compound	case	functional	remark	result
germanium (space group Fd-3m) substitutionally doped with tellurium to 3.4×10²⁰ atoms/cm³ (0.781 atomic percent)	periodic neutral impurities, r2SCAN lattice of the undoped host, spin-orbit coupling neglected, conduction band minimum taken at the L point	HSE06 on r2SCAN geometries	this method missed its lab check; the band is ill-defined, so it's taken as rigid; dopant states pin the Fermi level, so the carrier count is an estimate	Fermi level above the valence band edge 1.067 eV; rise of the absorption edge 0.388 eV
In2O3 (Ia-3) doped with zirconium to 9.5×10²⁰ cm⁻³ (3.12% of the indium sites)	neutral dopant in a periodic supercell, site coordinated by 6 O, undoped r2SCAN lattice parameters, site symmetry 2, without SOC	DFT-r2SCAN	the same calculation in HSE06 missed its lab check; another form is close in energy, and other methods may prefer it	Fermi level above the valence band edge 2.909 eV; rise of the absorption edge 1.276 eV; optical effective mass of the electrons 0.399 m_e; unscreened plasma energy 1.82 eV
bulk SnO2 (P42/mnm) in which Cl substitutes for 2.08 mol% of the O (dopant density 1.1×10²¹ cm⁻³)	neutral dopant superlattice, r2SCAN cell parameters of the undoped host, mm2 (C_2v) symmetry at the dopant, SOC excluded	HSE06 on r2SCAN geometries	this method missed its lab check; another form is close in energy, and other methods may prefer it	Fermi level above the valence band edge 4.069 eV; rise of the absorption edge 1.434 eV; optical effective mass of the electrons 0.378 m_e; unscreened plasma energy 2.05 eV
I-doped ZnO (P63mc, 2.78% of O sites substituted, 1.2×10²¹ cm⁻³)	regularly spaced neutral dopants, constrained to the pristine r2SCAN cell, no SO coupling	LAK on r2SCAN geometries	the same calculation in HSE06 missed its lab check	Fermi level above the valence band edge 2.659 eV; rise of the absorption edge 1.333 eV; optical effective mass of the electrons 0.466 m_e; unscreened plasma energy 1.86 eV
β-Ga2O3 (C2/m) with Br on 2.78% of the O sites (1.6×10²¹ cm⁻³)	periodic array of neutral dopants, site beside 3 Ga (1 of them tetrahedral), at the undoped r2SCAN lattice, no spin-orbit coupling	DFT-r2SCAN	the same calculation in HSE06 missed its lab check; forms that distort the whole host were lower	Fermi level above the valence band edge 4.227 eV; rise of the absorption edge 1.275 eV; optical effective mass of the electrons 0.487 m_e; unscreened plasma energy 2.12 eV
InGaZnO4 in the R3m structure with 11.1% Si occupancy of the Zn positions (dopant density 1.4×10²¹ cm⁻³)	crystal with separate Ga and Zn layers, neutral dopants in a periodic supercell, undoped r2SCAN lattice parameters, without SOC	DFT-r2SCAN	the same calculation in HSE06 missed its lab check	Fermi level above the valence band edge 3.634 eV; rise of the absorption edge 1.892 eV; optical effective mass of the electrons 0.647 m_e; unscreened plasma energy 2.41 eV
InGaZnO4 in the R3m structure with 11.1% W occupancy of the Ga positions (dopant density 1.4×10²¹ cm⁻³)	crystalline, separate Ga and Zn layers, periodic dopants (q = 0, site sym. m), undoped r2SCAN cell, w/o SOC	DFT-r2SCAN	the same calculation in HSE06 missed its lab check; another form is close in energy, and other methods may prefer it	Fermi level above the valence band edge 3.117 eV; rise of the absorption edge 1.369 eV; optical effective mass of the electrons 0.484 m_e; unscreened plasma energy 1.97 eV
bulk SnO2 (P42/mnm) in which Cl substitutes for 3.12 mol% of the O (dopant density 1.7×10²¹ cm⁻³)	neutral dopant superlattice, r2SCAN cell parameters of the undoped host, mm2 (C_2v) symmetry at the dopant, SOC excluded	TASK on r2SCAN geometries	the same calculation in HSE06 missed its lab check; another form is close in energy, and other methods may prefer it	Fermi level above the valence band edge 4.072 eV; rise of the absorption edge 1.656 eV; optical effective mass of the electrons 0.475 m_e; unscreened plasma energy 2.24 eV
InP (space group F-43m) doped with 6.1×10²⁰ cm⁻³ Si occupying 3.12% of the In sublattice	periodic dopant array, charge state q = 0, cell fixed to the undoped r2SCAN+rVV10 lattice, no SOC	DFT-r2SCAN	the same calculation in HSE06 missed its lab check; the Fermi level is uncertain; the sampled k-points may miss some valleys	Fermi level above the valence band edge 1.940 eV; rise of the absorption edge 0.939 eV
Br-doped ZnO (P63mc, 2.78% of O sites substituted, 1.2×10²¹ cm⁻³)	regularly spaced neutral dopants, constrained to the pristine r2SCAN cell, no SO coupling	TASK on r2SCAN geometries	the same calculation in HSE06 missed its lab check	Fermi level above the valence band edge 3.157 eV; rise of the absorption edge 1.231 eV; optical effective mass of the electrons 0.458 m_e; unscreened plasma energy 1.88 eV
InGaZnO4 in the R3m structure with 11.1% Hf occupancy of the Zn positions (dopant density 1.4×10²¹ cm⁻³)	crystal with separate Ga and Zn layers, neutral dopants in a periodic supercell, undoped r2SCAN lattice parameters, without SOC	HSE06 on r2SCAN geometries	this method missed its lab check	Fermi level above the valence band edge 4.827 eV; rise of the absorption edge 1.839 eV; optical effective mass of the electrons 0.596 m_e; unscreened plasma energy 2.51 eV
silicon (space group Fd-3m) substitutionally doped with arsenic to 9.2×10²⁰ atoms/cm³ (1.85 atomic percent)	regularly spaced neutral dopants, constrained to the pristine r2SCAN cell, no SO coupling	HSE06 on r2SCAN geometries	this method missed its lab check; the Fermi level is uncertain	Fermi level above the valence band edge 1.389 eV
Te-doped GaAs (F-43m, 6.25% of As sites substituted, 1.4×10²¹ cm⁻³)	regularly spaced neutral dopants, constrained to the pristine r2SCAN cell, no SO coupling	TASK on r2SCAN geometries	the same calculation in HSE06 missed its lab check; the sampled k-points may miss some valleys	Fermi level above the valence band edge 2.344 eV; rise of the absorption edge 0.900 eV; optical effective mass of the electrons 0.239 m_e; unscreened plasma energy 2.81 eV
3C-SiC (F-43m) with Sb on 1.56% of the Si sites (7.6×10²⁰ cm⁻³)	periodic array of neutral dopants, at the undoped r2SCAN lattice, no spin-orbit coupling	DFT-r2SCAN	the same calculation in HSE06 missed its lab check	Fermi level above the valence band edge 2.123 eV; optical effective mass of the electrons 0.345 m_e; unscreened plasma energy 1.74 eV
La-doped ZnO (P63mc, 6.25% of Zn sites substituted, 2.6×10²¹ cm⁻³)	regularly spaced neutral dopants, constrained to the pristine r2SCAN cell, no SO coupling	DFT-r2SCAN	the same calculation in HSE06 missed its lab check; the Fermi level is uncertain	Fermi level above the valence band edge 2.942 eV; rise of the absorption edge 1.939 eV
In2O3 (Ia-3) doped with hydrogen to 9.5×10²⁰ cm⁻³ (2.08% of the oxygen sites)	regularly spaced neutral dopants, constrained to the pristine r2SCAN cell, no SO coupling	TASK on r2SCAN geometries	the same calculation in HSE06 missed its lab check	Fermi level above the valence band edge 3.784 eV; rise of the absorption edge 1.130 eV; optical effective mass of the electrons 0.445 m_e; unscreened plasma energy 1.72 eV
3C-SiC (space group F-43m) with 0.926% of the C atoms replaced by P (4.5×10²⁰ cm⁻³)	regularly spaced neutral dopants, constrained to the pristine r2SCAN cell, no SO coupling	DFT-r2SCAN	the same calculation in HSE06 missed its lab check	Fermi level above the valence band edge 1.981 eV; optical effective mass of the electrons 0.327 m_e; unscreened plasma energy 1.38 eV
4H-SiC (P63mc) with As on 2.08% of the C sites (1.0×10²¹ cm⁻³)	periodic array of neutral dopants, site beside 4 Si (hexagonal), at the undoped r2SCAN lattice, site symmetry 3m, no spin-orbit coupling	TASK on r2SCAN geometries	the same calculation in HSE06 missed its lab check; another form is close in energy, and other methods may prefer it; the Fermi level is uncertain	Fermi level above the valence band edge 3.168 eV
Si3Ge (P-4m2 phase) in which phosphorus substitutes for 2.08% of the silicon (7.5×10²⁰ P atoms per cubic centimeter)	ordered alloy, periodic array of neutral dopants, site beside 4 Si, at the undoped r2SCAN lattice, site symmetry -42m, no spin-orbit coupling	DFT-r2SCAN	the same calculation in HSE06 missed its lab check; another form is close in energy, and other methods may prefer it; the sampled k-points may miss some valleys	Fermi level above the valence band edge 0.943 eV; optical effective mass of the electrons 0.456 m_e; unscreened plasma energy 1.51 eV
InAs (space group F-43m) doped with 2.8×10²⁰ cm⁻³ Sn occupying 1.56% of the In sublattice	periodic dopant array, charge state q = 0, cell fixed to the undoped r2SCAN+rVV10 lattice, no SOC	TASK on r2SCAN geometries	the same calculation in HSE06 missed its lab check; the Fermi level is uncertain; the sampled k-points may miss some valleys	Fermi level above the valence band edge 1.735 eV; rise of the absorption edge 1.179 eV
InGaZnO4 (R3m) with Ta on 25% of the Ga sites (3.1×10²¹ cm⁻³)	crystal with Ga and Zn in separate layers, periodic array of neutral dopants, at the undoped r2SCAN lattice, no spin-orbit coupling	LAK on r2SCAN geometries	the same calculation in HSE06 missed its lab check; dopant states pin the Fermi level, so the carrier count is an estimate	Fermi level above the valence band edge 4.281 eV; rise of the absorption edge 2.297 eV; optical effective mass of the electrons 0.706 m_e; unscreened plasma energy 2.79 eV
Ti-substituted ZnO (P63mc, Zn-site dopant fraction 2.08%, dopant density 8.8×10²⁰ cm⁻³)	regularly spaced neutral dopants, constrained to the pristine r2SCAN cell, no SO coupling	TASK on r2SCAN geometries	the same calculation in HSE06 missed its lab check; the Fermi level is uncertain	Fermi level above the valence band edge 3.396 eV; rise of the absorption edge 1.513 eV
SiGe (space group F-43m) doped with 8.7×10²⁰ cm⁻³ Sb occupying 3.7% of the Si sublattice	ordered alloy supercell, periodic charge-neutral doping, pristine r2SCAN lattice constants, SOC not included	TASK on r2SCAN geometries	the same calculation in HSE06 missed its lab check	Fermi level above the valence band edge 1.336 eV; optical effective mass of the electrons 0.364 m_e; unscreened plasma energy 1.81 eV
β-Ga2O3 (C2/m) with Si on 2.5% of the Ga sites (9.5×10²⁰ cm⁻³)	periodic array of neutral dopants, site beside 4 O, at the undoped r2SCAN lattice, no spin-orbit coupling	HSE06 on r2SCAN geometries	this method missed its lab check	Fermi level above the valence band edge 5.104 eV; rise of the absorption edge 0.968 eV; optical effective mass of the electrons 0.406 m_e; unscreened plasma energy 1.80 eV